DFT results

- AuMn$_{2}$N (R-3m, No. 166), (11-20) slab, 4.3 Å thick film: r²SCAN (remark: doubtful: it includes the strain energy of another functional's geometry) surface energy per unit area 1.5 J/m^2
- VMo4 (C2/m), (001) surface, 8.0 Å film: r²SCAN surface energy per unit area 3.4 J/m^2
- AgInTe$_{3}$Zn (Cm, No. 8), (010) slab, 8.9 Å thick film: GGA-PBEsol surface energy per unit area 0.3 J/m^2
- Cd$_{2}$MgSSe$_{2}$ (Cmc2$_{1}$, No. 36), (010) slab, 3.6 Å thick film: HSE06 surface energy per unit area 0.3 J/m^2
- manganese (P6$_{3}$/mmc, No. 194), (0001) slab, 15.9 Å thick film: MEAM (force field) surface energy per unit area 1.3 J/m^2
- Mg$_{2}$RhZr (I4/mmm, No. 139), (100) slab, 8.6 Å thick film: GGA-PBEsol surface energy per unit area 1.3 J/m^2
- BiLiSr (P4/nmm, No. 129), (100) slab, 9.6 Å thick film: PBEsol+D3(BJ) (remark: doubtful: it includes the strain energy of another functional's geometry) surface energy per unit area 1.0 J/m^2
- NiTi martensite, (001) slab, 9.3 Å thick film: r²SCAN surface energy per unit area 1.9 J/m^2
- TiTa2C2 (C2/c), (110) surface, 17.7 Å film: GGA-PBEsol surface energy per unit area 3.7 J/m^2
- PtRhW (I4mm, No. 107), (110) slab, 7.8 Å thick film: GGA-PBEsol surface energy per unit area 3.0 J/m^2
- OSZn$_{2}$ (I-42d, No. 122), (110) slab, 7.0 Å thick film: r2SCAN+rVV10 surface energy per unit area 0.9 J/m^2
- GePb$_{4}$Te$_{5}$ (I4, No. 79), (100) slab, 15.0 Å thick film: HISS (remark: doubtful: it includes the strain energy of another functional's geometry) surface energy per unit area 0.2 J/m^2
- CaSnSr (F-43m, No. 216), (110) slab, 8.2 Å thick film: WC (remark: doubtful: it includes the strain energy of another functional's geometry) surface energy per unit area 0.6 J/m^2
- AlCaCuZn (R3m, No. 160), (11-20) slab, 8.5 Å thick film: MS-PBEl (remark: doubtful: it includes the strain energy of another functional's geometry) surface energy per unit area 1.0 J/m^2
- bismuth dioxide (C2/c, No. 15), (001) slab, 9.3 Å thick film: r²SCAN surface energy per unit area 1.3 J/m^2
- CoGe$_{2}$Zr$_{3}$ (Pnma, No. 62), (100) slab, 16.0 Å thick film: r²SCAN surface energy per unit area 1.8 J/m^2
- V4ZnGeC2 (P-6m2), (11-20) surface, 7.3 Å film: r2SCAN+rVV10 surface energy per unit area 2.9 J/m^2
- α-ruthenium tetraphosphide (P2$_{1}$/c, No. 14), (010) slab, 11.6 Å thick film: GGA-PBEsol surface energy per unit area 2.0 J/m^2
- Hf3Rh2NiGa3 (P-62m), (10-10) surface, 18.4 Å film: r2SCAN+rVV10 surface energy per unit area 2.5 J/m^2
- AlGe$_{2}$Pt$_{7}$ (I4/mmm, No. 139), (100) slab, 4.0 Å thick film: LDA (remark: doubtful: it includes the strain energy of another functional's geometry) surface energy per unit area 2.2 J/m^2
- ordered Ba$_{2}$As$_{0.5}$P$_{0.5}$ (P4/mmm, No. 123), (101) slab, 4.4 Å thick film: GGA-PBEsol surface energy per unit area 0.4 J/m^2
- F$_{6}$MgRa$_{2}$ (I4/mmm, No. 139), (100) slab, 6.1 Å thick film: GGA-PBEsol surface energy per unit area 0.6 J/m^2
- Ba3O2 (I41md), (110) surface, 5.5 Å film: HSE06 (remark: doubtful: it includes the strain energy of another functional's geometry) surface energy per unit area 0.3 J/m^2
- Cl$_{6}$CsI (R-3m, No. 166), (11-20) slab, 10.0 Å thick film: PET-OMat-S (machine-learned potential) surface energy per unit area 0.0 J/m^2
- SrRuNiSi2 (I-4m2), (100) surface, 8.0 Å film: MACE-MPA-0 (machine-learned potential) surface energy per unit area 1.2 J/m^2
- CrB-type zirconium monosilicide, (100) slab, 9.3 Å thick film: HISS (remark: doubtful: it includes the strain energy of another functional's geometry) surface energy per unit area 2.6 J/m^2
- K$_{3}$NbO$_{2}$S$_{2}$ (Fmm2, No. 42), (110) slab, 6.9 Å thick film: MACE-MPA-0 (machine-learned potential) surface energy per unit area 0.3 J/m^2
- AgAuIn$_{2}$Ni (P3m1, No. 156), (11-20) slab, 6.6 Å thick film: HISS (remark: doubtful: it includes the strain energy of another functional's geometry) surface energy per unit area 0.9 J/m^2
- CuRh$_{3}$ (P-6m2, No. 187), (11-20) slab, 6.7 Å thick film: GGA-PBEsol surface energy per unit area 2.6 J/m^2
- NbRuTa$_{2}$ (Fm-3m, No. 225), (110) slab, 13.5 Å thick film: SevenNet-0 (machine-learned potential) surface energy per unit area 2.2 J/m^2
- ordered Sr$_{0.5}$Ca$_{0.5}$Te$_{2}$ (P4/nbm, No. 125), (100) slab, 6.8 Å thick film: GGA-PBEsol surface energy per unit area 0.4 J/m^2
- AgCu7 (P4/mmm), (110) surface, 9.2 Å film: BEEF-vdW (remark: doubtful: it includes the strain energy of another functional's geometry) surface energy per unit area 1.2 J/m^2